| Crystal | Case | Functional | Remark | Net Mo growth per cycle (100 °C) [atoms/nm²] |
|---|---|---|---|---|
| Mo thermal ALD process MoF5/NH3/H2 on Mo(110) | doses: 10 Pa for 2 s then 100 Pa for 10 s then 100 Pa for 10 s, with 5 s purges | a mean-field microkinetic model on optB88-vdW//rev-vdW-DF2 (worse than guessing on published processes) | this model missed its lab check; no growth of Mo, with solid MoN favoured; that may be false, as this functional puts deposition too far uphill | 0.015 |